First-principles data

LAK gives orthorhombic Co7Fe (space group Pmmm) (remark: doubtful: it includes the strain energy of another functional's geometry) an E − E(Fm-3m) of 7.35 meV atom⁻¹. optB88-vdW predicts that hexagonal GeMg2 (space group P-62m) (remark: doubtful: it includes the strain energy of another functional's geometry) has an E − E(Fm-3m) of 76.63 meV atom⁻¹. SOGGA gives rhombohedral AlF6K3 (space group R-3) an E − E(Fm-3m) of -14.37 meV atom⁻¹. PET-OMat-S (machine-learned potential) predicts that hexagonal InPd2Zn (space group P6_3/mmc) has an E − E(Fm-3m) of 134.9 meV atom⁻¹. HSE06 hybrid DFT gives PtPdSi2 (space group P4/mmm) (remark: doubtful: it includes the strain energy of another functional's geometry) an E − E(Fm-3m) of 31.25 meV atom⁻¹. RPA@r²SCAN predicts that tetragonal AgPd2Zn (space group P4/mmm) (initial space group P4/mmm) has an E − E(Fm-3m) of -61.48 meV atom⁻¹. rSCAN gives cubic Cu2GaMn (space group F-43m) (remark: doubtful: it includes the strain energy of another functional's geometry) an E − E(Fm-3m) of 34.15 meV atom⁻¹.